PET-OMat-S (machine-learned potential) gives InAl2N3 (P-3m1) (-0.8% uniaxial strain along [11-20]) a volume of 9.9 Å³/atom.
PBE0 gives MgAlGaSnAs<sub>4</sub> (I-4, tetragonal) a shear modulus (Hill average) of 33.79 GPa, a Young's modulus (Hill average) of 86.16 GPa, a highest zone-centre vibration of the computed cell of 338.8 cm⁻¹, an energy of mixing from MgGa2SnAs4 and MgAl2SnAs4 in the I-42m structure of 1.097 meV/atom, a Poisson's ratio (Hill average) of 0.275 and a longitudinal speed of sound in a polycrystal of 4.941 km/s.
PET-OMat-S (machine-learned potential) predicts that Zr<sub>3</sub>Si<sub>3</sub>N<sub>8</sub> (R-3m, rhombohedral) has a shear modulus (Hill average) of 60.20 GPa, a Young's modulus (Hill average) of 164.8 GPa, a highest zone-centre vibration of the computed cell of 856.1 cm⁻¹, an energy of mixing from Si3N4 and Zr3N4 in the Fd-3m structure of 303.3 meV/atom, a Poisson's ratio (Hill average) of 0.369 and a longitudinal speed of sound in a polycrystal of 7.604 km/s.
DFT-PBEsol gives NbRu2Ni (P4/mmm) a computed band gap of 0.00 eV.
r2SCAN+SOC predicts that Sn<sub>2</sub>SeTe (R-3m, rhombohedral) (remark: doubtful: the gap is so narrow that the bands may be crossed or inverted) has a computed smallest direct gap of 0.160 eV.
GFN1-xTB (tight binding) gives InAl<sub>3</sub>As<sub>4</sub> (indium aluminum arsenide) (Pmm2, orthorhombic) a volume of 22.6 Å³/atom.
DFT-r2SCAN gives B1 sodium fluoride a lattice constant a of 4.582 Å, a density of 2.899 g/cm³, a mean distance to the nearest neighbour of 2.291 Å, a shortest distance from F to its first shell of neighbours of 2.291 Å and a longest distance from F to its first shell of neighbours of 2.291 Å. Experiment gives NaF (Fm-3m) a = 4.62 Å (298 K, x-ray diffraction) and a density of 2.8 g/cm³ (villiaumite, from specific gravity).
PET-OMAD-S (machine-learned potential) gives B3P2Sb (P3m1) (remark: without LO-TO splitting) a top optical phonon of 784 cm-1.